layered hexagonal (held flat) AlN with Ca on 8.33% of the cation sites and Ti on 8.33% of the cation sites, clamped to the wurtzite phase's (0001) plane at +1% biaxial strain, one quasi-random Al40Ca4Ti4N48 cell by DFT-PBEsol (remark: not checked against measurements) => a 3.219 Å, unit-cell dimension along the c axis 4.413 Å
polar orthorhombic (Pca21) HfO2 with Al on 6.25% of the cation sites and W on 3.12% of the cation sites, zero stress, one Hf29Al2WO64 special quasirandom structure (SQS) by DFT-HSE06 (remark: not checked against measurements) => a 5.288 Å, b-axis lattice constant 5.000 Å, unit-cell dimension along the c axis 5.048 Å
GaN in the NaCl (B1) structure containing 16.7% lithium and 16.7% tantalum on the metal sites, zero stress, one Ga32Li8Ta8N48 special quasirandom structure (SQS) by r²SCAN+rVV10 (remark: not checked against measurements) => a 4.265 Å
cubic ZrN (space group #225), at a constant hydrostatic pressure of 8 GPa by DFT-r2SCAN => lattice constant a 4.542 Å; vs experiment: ZrN (fcc, Fm-3m) at ambient pressure: a = 4.577 Å
rock salt ZnO with Li on 4.17% of the cation sites and Y on 4.17% of the cation sites, stress-free, one quasi-random Zn44Li2Y2O48 cell by DFT (LDA) (remark: not checked against measurements) => a 4.236 Å
TiO2 (anatase, 32 f.u.) with 2 of the Ti sites occupied by Al and 1 of the O sites vacant, minimum-energy configuration among those examined, no residual stress, sp. gr. C2/m, anatase parent-cell axes (a ≤ b) by DFT (LDA) (remark: not checked against measurements) => lattice constant a 3.719 Å, b-axis length 3.764 Å, length of lattice vector c 9.491 Å, volume per formula unit 33.22 Å3, greatest deviation of any interaxial angle from 90° 0.3 degrees
Be-Ge codoped zincblende AlN with 16.7% and 16.7% of the cations replaced, respectively, zero stress, one Al32Be8Ge8N48 special quasirandom structure (SQS) by r²SCAN+rVV10 (remark: not checked against measurements) => a 4.316 Å
layered hexagonal (held flat) Zn0.67Mg0.33O with Se on 8.33% of the anion sites, stress-free, one quasi-random Zn32Mg16O44Se4 cell by r²SCAN+rVV10 (remark: not checked against measurements) => a 3.512 Å, unit-cell dimension along the c axis 4.488 Å
Al0.67Sc0.33N in the NaCl (B1) structure containing 4.17% zinc and 4.17% hafnium on the metal sites, zero stress, one Al28Sc16Hf2Zn2N48 special quasirandom structure (SQS) by DFT (LDA) (remark: not checked against measurements) => a 4.210 Å
Zn-Mo codoped zincblende GaN with 37.5% and 12.5% of the cations replaced, respectively, zero stress, one Ga24Zn18Mo6N48 special quasirandom structure (SQS) by DFT (LDA) (remark: not checked against measurements) => a 4.514 Å
RP-type layered perovskite Sr5Ti4O13, (001) film clamped to the lattice of LaNiO3, space group Ccce, the ideal Ruddlesden-Popper cell's axes a ≤ b by r²SCAN+rVV10 (remark: not checked against measurements) => lattice constant a 3.806 Å, b-axis length 3.806 Å, length of lattice vector c 36.531 Å, volume per formula unit 264.55 Å3, mean angle subtended at a shared anion by adjacent octahedral cations 171.4 degrees
Ge-doped polar orthorhombic Hf0.75Zr0.25O2 (Pca2₁) with Ge on 6.25% of cation sites, zero stress, one Hf23Zr7Ge2O64 special quasirandom structure (SQS) by DFT-r2SCAN (remark: not checked against measurements) => a 5.295 Å, b-axis lattice constant 5.018 Å, unit-cell dimension along the c axis 5.055 Å
rutile TiO2 with 2 Ga for Ti and 1 O vacancy in 8 formula units, lowest arrangement found, (101) film clamped to the lattice of MoO2, space group P1, the ideal rutile cell's axes by DFT (LDA) (remark: not checked against measurements; for one orientation of the dopants; the film keeps a shear from its dopants' order) => lattice constant a 4.575 Å, b-axis length 4.815 Å, length of lattice vector c 2.911 Å
Sr-Hf codoped zincblende GaN with 8.33% and 8.33% of the cations replaced, respectively, zero stress, one Ga40Sr4Hf4N48 special quasirandom structure (SQS) by r²SCAN+rVV10 (remark: not checked against measurements) => a 4.605 Å
wurtzite GaN co-doped with Be (25% of cation sites) and Zr (25% of cation sites), zero stress, one Ga24Be12Zr12N48 special quasirandom structure (SQS) by DFT-HSE06 (remark: not checked against measurements) => a 3.239 Å, unit-cell dimension along the c axis 4.998 Å
Na-In codoped zincblende ZnO with 16.7% and 16.7% of the cations replaced, respectively, zero stress, one Zn32Na8In8O48 special quasirandom structure (SQS) by DFT-PBEsol (remark: not checked against measurements) => a 4.691 Å
Sr-Ge co-doped h-BN-like GaN (8.33% Sr, 8.33% Ge of cation sites), constrained to be planar, zero stress, one Ga40Sr4Ge4N48 special quasirandom structure (SQS) by r²SCAN+rVV10 (remark: not checked against measurements) => a 3.394 Å, unit-cell dimension along the c axis 4.670 Å
layered hexagonal (held flat) AlN with Ca on 16.7% of the cation sites and Zr on 16.7% of the cation sites, clamped to the wurtzite phase's (0001) plane at +1% biaxial strain, one quasi-random Al32Ca8Zr8N48 cell by r²SCAN+rVV10 (remark: not checked against measurements) => a 3.339 Å, unit-cell dimension along the c axis 4.618 Å
polar orthorhombic (Pca21) ZrO2 with Mg on 3.12% of the cation sites, compensating vacancies on 1.56% of the O sites and uncompensated vacancies on 3.12% of the O sites, stress-free, one quasi-random Zr31MgO61 cell by DFT (LDA) (remark: not checked against measurements) => a 5.181 Å, b-axis lattice constant 5.013 Å, unit-cell dimension along the c axis 5.032 Å
Zn-Ti co-doped h-BN-like AlN (16.7% Zn, 16.7% Ti of cation sites), constrained to be planar, on a wurtzite-phase (0001) template at -1% epitaxial strain, single quasirandom Al32Zn8Ti8N48 supercell by DFT (LDA) (remark: not checked against measurements) => a 3.111 Å, unit-cell dimension along the c axis 4.510 Å
Cd-doped wurtzite ZnO with Cd on 8.33% of cation sites, (0001) film, equibiaxial strain +3%, one SQS realization, cell contents Zn44Cd4O48 by DFT-PBEsol (remark: not checked against measurements) => a 3.357 Å, unit-cell dimension along the c axis 5.074 Å
Sr-Ti codoped zincblende AlN with 8.33% and 8.33% of the cations replaced, respectively, zero stress, one Al40Sr4Ti4N48 special quasirandom structure (SQS) by r²SCAN+rVV10 (remark: not checked against measurements) => a 4.473 Å
polar orthorhombic (Pca21) HfO2 with La on 3.12% of the cation sites and P on 3.12% of the cation sites, stress-free, one quasi-random Hf30LaPO64 cell by r²SCAN+rVV10 (remark: not checked against measurements) => a 5.252 Å, b-axis lattice constant 5.034 Å, unit-cell dimension along the c axis 5.082 Å
Sr-substituted polar orthorhombic Hf0.5Zr0.5O2 with Sr on 6.25% of cation sites and 3.12% of the O sites vacant to compensate it, (001) film, equibiaxial strain +2%, one SQS realization, cell contents Hf15Zr15Sr2O62 by DFT-PBEsol (remark: not checked against measurements) => a 5.371 Å, b-axis lattice constant 5.141 Å, unit-cell dimension along the c axis 5.045 Å
rock salt Zn0.67Mg0.33O with uncompensated vacancies on 4.17% of the O sites, stress-free, one quasi-random Zn32Mg16O46 cell by DFT-r2SCAN (remark: not checked against measurements) => a 4.240 Å
rutile cell of 16 TiO2 formula units in which 1 Mg and 1 W occupy Ti sites, lowest-energy arrangement found, fully relaxed cell, space group Fmm2, axes of the ideal rutile cell with a ≤ b by DFT-PBEsol (remark: not checked against measurements) => lattice constant a 4.606 Å, b-axis length 4.606 Å, length of lattice vector c 2.948 Å, volume per formula unit 31.28 Å3, greatest deviation of any interaxial angle from 90° 0.2 degrees
perovskite BaTiO3 with 1 K for Ba and 1 Nb for Ti per 8 formula units, stress-free SQS, one configuration, sp. gr. Cm, pseudocubic c ≥ b ≥ a by DFT (LDA) (remark: not checked against measurements) => lattice constant a 3.952 Å, b-axis length 3.953 Å, length of lattice vector c 3.953 Å, volume per formula unit 61.76 Å3, mean angle subtended at a shared anion by adjacent octahedral cations 174.2 degrees, greatest deviation of any interaxial angle from 90° 0.1 degrees
Y-substituted AlN in the layered hexagonal phase, kept flat, with Y at 8.33% cation-site occupancy, on a wurtzite-phase (0001) template at +3% epitaxial strain, single quasirandom Al44Y4N48 supercell by DFT-PBEsol (remark: not checked against measurements) => a 3.269 Å, unit-cell dimension along the c axis 4.353 Å
zincblende ZnO with 12.5% Al and 6.25% charge-compensating vacancies on the cation sublattice, zero stress, one Zn39Al6O48 special quasirandom structure (SQS) by DFT (LDA) => a 4.463 Å
polar orthorhombic (Pca21) ZrO2 with Sc on 12.5% of the cation sites and Mo on 6.25% of the cation sites, stress-free, one quasi-random Zr26Sc4Mo2O64 cell by DFT-PBEsol (remark: not checked against measurements) => a 5.256 Å, b-axis lattice constant 5.033 Å, unit-cell dimension along the c axis 5.058 Å
Al0.75Sc0.25N in the NaCl (B1) structure containing 4.17% magnesium and 4.17% hafnium on the metal sites, zero stress, one Al32Sc12Hf2Mg2N48 special quasirandom structure (SQS) by DFT-r2SCAN (remark: not checked against measurements) => a 4.214 Å
Y-substituted AlN in the layered hexagonal phase, kept flat, with Y at 33.3% cation-site occupancy, on a wurtzite-phase (0001) template at -1% epitaxial strain, single quasirandom Al32Y16N48 supercell by DFT-r2SCAN (remark: not checked against measurements) => a 3.317 Å, unit-cell dimension along the c axis 5.088 Å